Compound & Symmetry & System & Method & Remark & Result \\
\hline
hexagonal Ca3BPO3 & P63/mmc & - & DFT (PBEsol) & - & static permittivity 15 \\
orthorhombic Ni4TaHfSi4 & Cmmm & at a pressure of 10 GPa & PBEsol+DMFT & - & computed band gap 0.0 eV \\
tetragonal GaHfSc2 & P4/mmm & - & DFT (PBEsol) & - & lowest optical phonon at the zone centre (negative if imaginary) 110.8 cm⁻¹; resistivity from phonons at 300 K (in the basal plane) 35.26 μΩ cm; resistivity from phonons at 300 K (along c) 68.91 μΩ cm; electron-phonon coupling constant λ 0.463; electrons' mean free path at 300 K 3.283 nm \\
hexagonal CdSnSe2 & P63mc & keeping the SnZnSe2 lattice & r²SCAN+rVV10 & without LO-TO splitting & top optical phonon 250 cm⁻¹ \\